[r²SCAN+U] MnRhZrO5 (space group P21/c): volumetric mass density = 6.33 g/cc, energy relative to competing phases = 30 meV/atom
[r2SCAN meta-GGA] SrY3HfN5 (space group P3m1): volumetric mass density = 6.83 g/cc, energy relative to competing phases = 110 meV/atom, cohesive energy per atom = 6.16 eV atom⁻¹
[r²SCAN+rVV10] VBSeS₃ (space group C2/m): volumetric mass density = 3.45 g/cc, energy relative to competing phases = 60 meV/atom, cohesive energy per atom = 4.52 eV atom⁻¹, DOS at the Fermi level = 0.23 per eV per atom
[r²SCAN+U] Mg₄MnV₃(PO₄)₄(OH)F₃ (space group P1): volumetric mass density = 3.13 g/cc, energy relative to competing phases = 64 meV/atom
[r²SCAN+rVV10] Ru₃P₄ (space group I4₁22): volumetric mass density = 7.08 g/cc, energy relative to competing phases = 247 meV/atom, cohesive energy per atom = 5.31 eV atom⁻¹, DOS at the Fermi level = 0.55 per eV per atom
[r2SCAN meta-GGA] Mo₂SiO₅ (space group P6₃/mmc): volumetric mass density = 5.83 g/cc, energy relative to competing phases = 415 meV/atom, cohesive energy per atom = 5.67 eV atom⁻¹, DOS at the Fermi level = 0.31 per eV per atom
[r2SCAN meta-GGA] Hf₂Nb₂Mn₆GaAl (space group P3̄m1): volumetric mass density = 8.67 g/cc, energy relative to competing phases = 16 meV/atom, cohesive energy per atom = 4.52 eV atom⁻¹, DOS at the Fermi level = 0.72 per eV per atom
[r2SCAN meta-GGA] SrZrNSF (space group Amm2): volumetric mass density = 4.37 g/cc, energy relative to competing phases = 45 meV/atom, cohesive energy per atom = 5.93 eV atom⁻¹